Calculated properties

[DFT (r2SCAN)] Zr6CoGa2 [P-62m]: nearest-neighbour bond length d(Zr–Co) = 2.57 Å, nearest-neighbour bond length d(Zr–Ga) = 2.91 Å
[hybrid DFT (HSE06)] Ba4Am3O10 [I4/mmm]: theoretical bandgap = 0.05 eV
[DFT (r2SCAN)] VFe9Al2 [P4/mmm]: μ_V = -1.85 μB, μ_Al = -0.16 μB
[r2SCAN+rVV10] Y4PtAuSe2 [P2/m]: nearest-neighbour bond length d(Y–Pt) = 2.84 Å, nearest-neighbour bond length d(Y–Au) = 2.88 Å, nearest-neighbour bond length d(Y–Se) = 2.92 Å
[r2SCAN+rVV10] SiH4Se [Amm2]: H–H nearest-neighbor distance = 0.75 Å, nearest-neighbour bond length d(Si–H) = 1.48 Å, nearest-neighbour bond length d(Si–Se) = 2.28 Å
[r2SCAN + spin-orbit coupling] Ac2HgO2S2 [P-3m1]: valence-band spin splitting = 0.00 meV, spin-splitting parameter α of the valence band = 0.00 eV Å, energy separation of the spin-split conduction bands = 0.00 meV, spin-splitting coefficient α_CB = 0.00 eV Å
[DFT (r2SCAN)] Ba2SrReO6 [R-3]: average on-site plus induced spin moment μ_s per Re = 1 μB
[DFT (r2SCAN)] Hf4InSnC2 [P-6m2]: interband part of Im ε(ω) at a photon energy of 0.5 eV = 31, interband part of Im ε(ω) at a photon energy of 0.75 eV = 25, interband part of Im ε(ω) at a photon energy of 1 eV = 28, interband part of Im ε(ω) at a photon energy of 1.25 eV = 29, interband part of Im ε(ω) at a photon energy of 1.5 eV = 23, interband part of Im ε(ω) at a photon energy of 2 eV = 15
[DFT (r2SCAN)] Ti4CAs2P [P-3m1]: C-site V_zz = 0.26 ×10²¹ V/m², EFG asymmetry (C) = 0.00, As-site V_zz = -4.68 ×10²¹ V/m², EFG asymmetry (As) = 0.00, As quadrupolar coupling constant C_Q (absolute value) = 35.2 MHz, As NQR frequency ν_NQR (highest line) = 17.6 MHz
[DFT (r2SCAN)] Hf2TiRh [P4/mmm]: Ti quadrupolar coupling constant C_Q (absolute value) = 20.4 MHz, Ti NQR frequency ν_NQR (highest line) = 4.37 MHz, Rh-site V_zz = 9.33 ×10²¹ V/m², EFG asymmetry (Rh) = 0.00
[r2SCAN+rVV10 shifted to the HSE06 gap] BaCeAuSe3 [Cmcm]: refractive index for 589 nm light polarised parallel to the a-axis = 2.68, refractive index for 589 nm light polarised parallel to the b-axis = 2.61, n_c(589 nm) = 2.68
[DFT (r2SCAN)] Ca5Si2N6 [C2/m]: 3p-projected electron count per Si site in the occupied bands = 1.1, Si 3p-band center vs. VBM (occupied states) = -3.69 eV, 2p-projected electron count per N site in the occupied bands = 4.7, N 2p-band center vs. VBM (occupied states) = -2.00 eV